Simulation summary

Crystal & Symmetry & System & Functional & Remark & Result \\
\hline
scission of a ring bond in cyclo[C(CHC)CH(O)CHCCH]*, yielding CHCCHCH(O)CCHC*, on Rh(100) & - & - & optB88-vdW//rev-vdW-DF2 & not checked against measurements & reaction energy (each species adsorbed separately) -0.51 eV \\
SnS-type single-layer PbSnSSe (top sublayer Sn + S, bottom sublayer Pb + Se) & - & relaxed from a polar start & r2SCAN meta-GGA & not checked against measurements & valence band maximum relative to the vacuum above -5.088 eV; conduction band minimum relative to the vacuum above -3.385 eV \\
aqueous OH⁻ cleavage of the Si-As bond of the SiF$_{3}$-AsH$_{2}$ cluster, a model of arsenic-doped silicon & - & 3 further explicit waters, etchant at 1 mol/L, associative path & ωB97M-V/SMD//B3LYP-D4 & this method missed its lab check & electronic energy of the reactant complex relative to the separated reactants -19.4 kJ/mol; electronic energy of the first intermediate relative to the separated reactants (adduct) -143.4 kJ/mol; electronic energy of the second transition state relative to the separated reactants (Si-As breaks) -89.6 kJ/mol; electronic energy of the second intermediate relative to the separated reactants (with the bond broken and a new group on the center) -98.2 kJ/mol; electronic energy of the third transition state relative to the separated reactants (H transfer) -86.8 kJ/mol; electronic energy of the third intermediate relative to the separated reactants (with the bond broken and a new group on the center) -82.8 kJ/mol \\
diamond-cubic Ge & Fd$\bar{3}$m, No. 227 & Nb$_\text{Ge}$, charge +1, Nb relaxed off the site, like an interstitial beside a vacancy & r2SCAN meta-GGA & rough, as its electronic state depends on the k-points & displacement of Nb from the lattice site 2.24 Å \\
h-BN & P6$_{3}$/mmc, No. 194 & O$_\text{N}$-Va$_\text{B}$ complex, at the measured lattice, charge -1, spin 1/2, about C2v symmetry, nucleus: B with 3 N at 1.43 to 1.45 Å, 3.77 Å from the atom with the most spin, mean of 2 alike & r²SCAN on HSE06 geometries & - & quadrupole coupling eQVzz/h of ¹¹B 3.73 MHz; net spin on the atom (in its Voronoi cell) 0.002 electrons \\
CH$_{3}$OH* → CH$_{3}$O* + H* on Mo(321) precovered with 10.8 F/nm² & - & 1.11 nm² cell & RPBE//rev-vdW-DF2 & - & reverse activation barrier from the separately adsorbed products 1.25 eV; energy of the transition state less that on the clean surface, both relative to the gas 0.94 eV \\
clean Si(100)-p(2×2) with buckled dimers & - & one impact of a neutral 25 eV Xe atom, incident along the normal, on a line that passes 1.79 Å from Si at the top and 0.84 Å from Si 1.4 Å below the top, slab at 0 K, depths below the host's highest atom, negative above it & r²SCAN molecular dynamics & one trajectory, not a mean & gain in potential energy (at 64.5 fs) 6.41 eV; gain in potential energy (at 70.3 fs) 6.89 eV; gain in potential energy (at 223.3 fs) 18.29 eV; gain in potential energy (at 433.3 fs) 13.56 eV; gain in potential energy (at 601.3 fs) 10.67 eV; gain in potential energy (at 787.3 fs) 7.85 eV \\
monoclinic InGaZnO$_{4}$ (indium gallium zinc oxide) & P2/m, No. 10 & Os$_\text{Ga}$, Ga and Zn ordered in rows, charge 0, spin 3/2, about Cs symmetry, nucleus: Zn with 4 O at 1.96 to 2.01 Å, 3.54 Å from the atom with the most spin, mean of 2 alike & HSE06 hybrid DFT & the isotropic part lacks core polarization & principal ⁶⁷Zn hyperfine value (smallest in size) 3.08 MHz; principal ⁶⁷Zn hyperfine value (middle in size) 3.40 MHz; principal ⁶⁷Zn hyperfine value (largest in size) 4.00 MHz \\
α-GaN & - & Fe$_\text{Ga}$-Mg$_\text{Ga}$ complex, charge 0, spin 2, about Cs symmetry, nucleus: Ga with 4 N at 1.91 to 1.98 Å, 3.21 Å from the atom with the most spin, mean of 2 alike & DD-PBE0 on HSE06 geometries & the sign means little, as η is near 1 & quadrupole coupling eQVzz/h of ⁶⁹Ga 12.2 MHz \\
a shorted capacitor of polar (Pca21) Hf0.5Zr0.5O2 (001) between Mo(110) electrodes & - & 8 cation planes thick, ordered alloy, bcc Mo strained to fit the film, abrupt single-domain model, polarization counted from cubic fluorite, polarized from bottom to top, with one added O atom between cation planes 5 and 6 from the bottom, one per 79 Å², neutral cell & r²SCAN+rVV10 & not checked against measurements; the added atom left the layer that it was put in; the defect may be spread over several sites; includes a change in the film far from the defect & formation energy of the added O (relative to O2 at 0 K, uncorrected) -4.00 eV \\
germanium diffusing through bulk copper & - & - & DFT (PBEsol) & the same calculation in r2SCAN missed its lab check & migration barrier of the pair of substitutional Ge and a vacancy on Cu sites 0.82 eV \\
a-InZnO (In:Zn = 1:2) & - & O atom (bonded to 1 In and 3 Zn; 2.99 Å from the defect) at an O vacancy holding two H (charge 0; as two H on metals; the missing O was bonded to 2 In and 1 Zn; nearest metals Zn at 1.8 Å, In at 1.9 Å, In at 2.4 Å, In at 3.1 Å and Zn at 3.6 Å) & HSE06 on r²SCAN geometries & such values missed their lab check; a learned potential made the glass & quadrupole coupling C_Q of ¹⁷O 3.01 MHz \\
GaAlSb2 & P-4m2 & Br on Sb's site, an ordered alloy & HSE06 hybrid DFT & spin-orbit coupling matters here, and is left out; a charge may not be stable & transition level above valence band (+2/+1) 0.83 eV; transition level below conduction band (+2/+1) 0.26 eV; transition level above valence band (+1/0) 0.83 eV; transition level below conduction band (+1/0) 0.26 eV \\
reaction Al(C2H5)(Cp)* → Al(C2H5)* + (Cp)* on Al/Cu-terminated θ-CuAl2(101) & - & - & rev-vdW-DF2 & - & Al-C distance in the transition state (breaking bond) 2.93 Å; magnitude of the transition state's imaginary frequency (rigid slab) 88 cm-1; net Bader charge on the adsorbate in the transition state -0.06 e; zero-point correction to the forward barrier -0.01 eV \\
gaseous CrO2Et2 & - & name: diethyldioxochromium & ωB97X-D3(BJ) & - & Cr-O distance (center to ligand) 1.547 Å; Cr-C distance (center to ligand) 1.961 Å; C-Cr-C angle 114 degrees; smallest C-Cr-O angle 107 degrees; largest C-Cr-O angle 108 degrees; O-Cr-O angle 113 degrees \\
cubic GaAs & - & O$_\text{As}$-Si$_\text{Ga}$ complex, charge +1, spin 1/2, about C1 symmetry, nucleus: Ga with 3 As at 2.40 to 2.42 Å, 4.14 Å from the atom with the most spin & DD-PBE0 on HSE06 geometries & this charge is never the stable one & net spin on the atom (in its Voronoi cell) 0.085 electrons \\
the reaction CH3CH2I* → CH3CHI* + H* on Ir(111) precovered with 2.5 Me-amd per nm² & - & 1.61 nm² cell, Me-amd: N,N'-dimethylacetamidinate & RPBE//rev-vdW-DF2 & the reactant is unbound in this method, so this means little & activation barrier from the adsorbed reactant 1.75 eV \\
corundum (Al$_{2}$O$_{3}$) & - & Cr$_\text{Al}$, charge -1, spin 2, about C1 symmetry, nucleus: Cr with 6 O at 1.97 to 2.20 Å, part of the defect and with the most spin & HSE06 hybrid DFT & - & net spin on the atom (in its Voronoi cell) 3.636 electrons; net s spin on the atom (in its PAW sphere) 0.024 electrons; net p spin on the atom (in its PAW sphere) 0.031 electrons; net d spin on the atom (in its PAW sphere) 3.587 electrons \\
β-Si$_{3}$N$_{4}$(0001) slab terminated by 6.0 NH$_{2}$ and 6.0 NH per square nanometer of surface & - & N atom (in C6H18N3Zr; bonded to 2 H and Zr; accepting an H bond from N) of the adsorbed product of the step N-Zr(NEtMe)3* + NH3 → N-Zr(NH2)(NEtMe)2* + HNEtMe (earlier: Zr(NEtMe)4 binds at N-H and loses NEtMe as HNEtMe), coverage 0.67 per nm² & r²SCAN ΔSCF on r²SCAN+rVV10 geometries & its lab check passed, but had no case like this; the product may have lower forms & core-level N 1s binding energy (from the vacuum level of the adsorbate-free surface, calibrated to one measured line) 401.11 eV; core-level N 1s binding-energy shift (relative to the substrate's own line) 0.69 eV; initial-state part of the N 1s shift (relative to the substrate's own line) 0.05 eV; final-state (screening) part of the N 1s shift (relative to the substrate's own line) 0.64 eV \\
(Mg, Zr)-codoped wurtzite AlN (25% and 25% of cation sites, respectively) with the dopants ordered into continuous columns parallel to c & - & stress-free, Al24Mg12Zr12N48 cell, uniform polarization reversal through the layered hexagonal structure & DFT-LDA & not checked against measurements & switching barrier 35.7 meV per formula unit; energy of the reversed state relative to the start, with the dopants left in place -1.8 meV per formula unit; spontaneous polarization (half the charge switched along c) 89.8 μC/cm² \\
orthorhombic HfO$_{2}$ (hafnium oxide) & Pca2$_{1}$, No. 29 & C$_\text{O}$-N$_\text{O}$ complex, charge 0, spin 1/2, on the O site with 4 Hf at a mean 2.18 Å and the O site with 4 Hf at a mean 2.18 Å, about C1 symmetry, nucleus: Hf with 6 O at 2.02 to 2.25 Å and 1 N at 2.53 Å, 3.6 Å from the atom with the most spin & r²SCAN on HSE06 geometries & the electron may be partly the host's own; the isotropic part lacks core polarization & isotropic ¹⁷⁷Hf hyperfine coupling a 30.6 MHz; axial ¹⁷⁷Hf hyperfine coupling b (A∥ = a + 2b) 2.59 MHz \\
water-induced Si–C bond rupture in a low-κ organosilicate modeled as a SiF$_{3}$-CH$_{3}$ cluster in aqueous solution & - & 6 further explicit waters, in pure water, associative path & ωB97M-V/SMD//B3LYP-D4 & this method missed its lab check & electronic energy of the product complex relative to the separated reactants -125.4 kJ/mol \\
supported Pd2 cluster on low-cristobalite SiO$_{2}$(101) covered with OSiMe3 at 2.4 groups/nm² and OH at 2.4 groups/nm² & - & unreacted with the surface & DFT (PBEsol) & the same calculation in r2SCAN+rVV10 missed its lab check; may include a change of the surface itself; an atom lies within the surface; rests on an intact structure that is metastable against reacting with the surface & energy of the heaped or upright form less the flat-lying form 0.45 eV \\
a-InGaO (In:Ga = 2:1) & - & O atom (bonded to 3 In and 1 Ga; 3.06 Å from the defect) at interstitial H (charge +1; as a hydroxyl; nearest metals Ga at 2.4 Å, In at 2.6 Å, Ga at 2.9 Å, In at 2.9 Å and In at 3.1 Å) & r2SCAN meta-GGA & not checked against measurements; a learned potential made the glass; without the cell's charged background, about 0.2 eV higher per unit of positive charge; with the core hole its sign may differ & initial-state O 1s binding-energy shift (relative to its element's mean in the defect-free film) 0.64 eV; initial-state O 1s binding-energy shift (relative to the same atom without the defect) 0.01 eV \\